HSE06-D3(BJ)//r2SCAN+rVV10 run on SiOCH, modeled as methylated amorphous SiO2 with 2.8 Si-CH3 and 1.4 OH per nm², reaction O-H* + Ru(tmm)(CO)3 → O-Ru(CO)3(tmm·H)* (Ru(tmm)(CO)3 = tricarbonyl(trimethylenemethane)ruthenium) at a full inhibitor layer of butyl(dimethylamino)dimethylsilane (bound by SiMe2(nBu)(NMe2) + H* → SiC6H15* + C2H7N; 0.7 per nm²), 1.45 nm² supercell (remark: not checked against measurements; a higher saddle may lie on the way; an unconfirmed saddle; one patch of a glass that a learned potential made; the slab may have a lower form) finished: transition-state energy (relative to the separated reactants) = 1.03 eV, activation barrier (from the adsorbed state) = 1.70 eV, shift of the transition-state energy by the inhibitor (inhibited less uninhibited surface, each at its best site) = 0.59 eV